First-principles data

a-Ga-Zn-O (cation ratio Ga:Zn = 2:1), O atom (bonded to 2 Ga and 1 Zn; 3.64 Å from the defect) at an O vacancy holding one H (charge +1; as H on metal; the missing O was bonded to 2 Ga and 1 Zn; nearest metals Ga at 1.8 Å, Zn at 2.1 Å, Ga at 2.7 Å, Ga at 3.6 Å and Ga at 3.6 Å)
functional: LAK on r2SCAN geometries
remark: such values missed their lab check; a learned potential made the glass
¹⁷O C_Q: 5.63 MHz